Simulation summary

La-Ni-Zn compound LaNi6Zn6 (space group #71) by r2SCAN meta-GGA -> unscreened plasma energy of free electrons 3.59 eV, least unscreened plasma energy over polarisations 2.58 eV, lowest plasmon 13.33 eV, plasmonic quality −ε1/ε2 at 633 nm 0.58, sunlight absorbed by an opaque piece 34 %, daylight through a 10 nm film 26 %
strontium nickel silicide SrNi2Si2 (space group #70) by r2SCAN meta-GGA -> unscreened plasma energy of free electrons 3.66 eV, least unscreened plasma energy over polarisations 3.50 eV, lowest plasmon 14.83 eV, plasmonic quality −ε1/ε2 at 633 nm 0.59, sunlight absorbed by an opaque piece 41 %, daylight through a 10 nm film 50 %
HfTiN (space group C2/m) by r2SCAN meta-GGA -> unscreened plasma energy of free electrons 3.31 eV, least unscreened plasma energy over polarisations 2.56 eV, lowest plasmon 15.61 eV, sunlight absorbed by an opaque piece 50 %, daylight through a 10 nm film 31 %, width of hyperbolic range 0.00 eV
Mg-Sn compound Mg3Sn5 (space group #65) by r2SCAN meta-GGA -> unscreened plasma energy of free electrons 7.14 eV, least unscreened plasma energy over polarisations 6.38 eV, lowest plasmon 13.13 eV, plasmonic quality −ε1/ε2 at 633 nm 1.4, sunlight absorbed by an opaque piece 17 %, daylight through a 10 nm film 15 %
Ba-Mg-Ag compound BaMg4Ag4 (space group #87) by r2SCAN meta-GGA -> unscreened plasma energy of free electrons 5.02 eV, least unscreened plasma energy over polarisations 4.53 eV, lowest plasmon 7.92 eV, plasmonic quality −ε1/ε2 at 633 nm 1.2, sunlight absorbed by an opaque piece 25 %, daylight through a 10 nm film 40 %
V-Mn compound V2Mn (space group #63) by r2SCAN meta-GGA -> unscreened plasma energy of free electrons 4.86 eV, least unscreened plasma energy over polarisations 3.71 eV, lowest plasmon 10.46 eV, sunlight absorbed by an opaque piece 39 %, daylight through a 10 nm film 15 %, width of hyperbolic range 0.00 eV
Sc2HfNiIr2Al3 (space group Amm2) by r2SCAN meta-GGA -> unscreened plasma energy of free electrons 4.19 eV, least unscreened plasma energy over polarisations 2.52 eV, lowest plasmon 16.37 eV, sunlight absorbed by an opaque piece 40 %, daylight through a 10 nm film 22 %, width of hyperbolic range 0.00 eV
lanthanum yttrium zinc germanide LaYZn2Ge2 (space group #194) by r2SCAN meta-GGA -> unscreened plasma energy of free electrons 2.33 eV, least unscreened plasma energy over polarisations 1.91 eV, lowest plasmon 14.21 eV, interband onset 0.46 eV, sunlight absorbed by an opaque piece 50 %, daylight through a 10 nm film 26 %
La-Cr-Al compound LaCrAl5 (space group #123) by r2SCAN meta-GGA -> unscreened plasma energy of free electrons 3.24 eV, least unscreened plasma energy over polarisations 1.83 eV, lowest plasmon 14.40 eV, plasmonic quality −ε1/ε2 at 633 nm 0.15, sunlight absorbed by an opaque piece 38 %, daylight through a 10 nm film 17 %
Th-Pd-Cu compound ThPd5Cu2 (space group #139) by r2SCAN meta-GGA -> unscreened plasma energy of free electrons 2.60 eV, least unscreened plasma energy over polarisations 2.47 eV, lowest plasmon 10.00 eV, plasmonic quality −ε1/ε2 at 633 nm 0.01, sunlight absorbed by an opaque piece 42 %, daylight through a 10 nm film 20 %
lanthanum palladium platinum germanide La2Pd4PtGe3 (space group #115) by r2SCAN meta-GGA -> unscreened plasma energy of free electrons 4.58 eV, least unscreened plasma energy over polarisations 2.84 eV, lowest plasmon 13.03 eV, plasmonic quality −ε1/ε2 at 633 nm 0.22, sunlight absorbed by an opaque piece 40 %, daylight through a 10 nm film 33 %
Cr-Fe-Co compound CrFeCo2 (space group #123) by r2SCAN meta-GGA -> unscreened plasma energy of free electrons 4.01 eV, lowest plasmon 11.69 eV, sunlight absorbed by an opaque piece 37 %, daylight through a 10 nm film 9 %, width of hyperbolic range 0.00 eV, mean interband ε2 from 800 to 2500 nm 34
NpB2 (neptunium diboride) (space group #191) by r2SCAN meta-GGA -> unscreened plasma energy of free electrons 4.23 eV, least unscreened plasma energy over polarisations 4.02 eV, lowest plasmon 18.43 eV, sunlight absorbed by an opaque piece 41 %, daylight through a 10 nm film 20 %, width of hyperbolic range 0.00 eV
terbium zirconium antimonide TbZrSb (space group #139) by r2SCAN+rVV10 -> unscreened plasma energy of free electrons 3.29 eV, least unscreened plasma energy over polarisations 2.64 eV, lowest plasmon 16.22 eV, sunlight absorbed by an opaque piece 50 %, daylight through a 10 nm film 33 %, width of hyperbolic range 0.00 eV
Mg-Ru-Bi compound MgRuBi (space group #129) by r2SCAN meta-GGA -> unscreened plasma energy of free electrons 3.44 eV, least unscreened plasma energy over polarisations 2.56 eV, lowest plasmon 0.77 eV, width of clear window above plasmon 0.00 eV, sunlight absorbed by an opaque piece 58 %, daylight through a 10 nm film 37 %
Ba2Zn3Al4Sn (space group P-4m2) by r2SCAN meta-GGA -> unscreened plasma energy of free electrons 4.13 eV, least unscreened plasma energy over polarisations 2.82 eV, lowest plasmon 11.50 eV, sunlight absorbed by an opaque piece 41 %, daylight through a 10 nm film 19 %, width of hyperbolic range 0.00 eV